{"formula": "cubic ScN(001) surface", "case": "9.0 Å thick", "xc": "HSE06", "ionisation energy [eV]": 4.1}
{"formula": "fluorite-type PtAl2(111) surface", "case": "3.4 Å thick", "xc": "SevenNet-l3i5 (machine-learned potential)", "surface energy σ [J/m²]": 1.1}
{"formula": "TiSnSe4", "sg": "C2/m", "case": "sheet, 3L", "xc": "rev-vdW-DF2", "density of states N(E) averaged over approximately EF ± 0.2 eV [states/eV per atom]": 0.318}
{"formula": "B20 CoSi(001) surface", "case": "8.9 Å thick", "experimental value": "CoSi (P213): work function = 4.87 eV (polycrystal)", "xc": "PBEsol", "WF [eV]": 4.6}
{"formula": "cubic SrTiO3", "sg": "Pm-3m", "case": "Bi substituting for Ti, 1 in 8", "xc": "PBE", "remark": "doubtful", "cell spin magnetic moment [μB]": 0.407, "max. atomic spin moment ms [μB]": 0.056}
{"formula": "Sn2GeSi", "sg": "Cm", "xc": "PBEsol", "shortest nearest-neighbor distance [Å]": 2.545}
{"formula": "zinc-blende GaN(110) surface", "case": "9.6 Å thick", "xc": "PBEsol", "remark": "doubtful: it includes the strain energy of another functional's geometry", "surface energy σ [J/m²]": 2.0}
{"formula": "orthorhombic NiGe(010) surface", "case": "6.9 Å thick", "xc": "PBEsol", "surface energy σ [J/m²]": 1.7}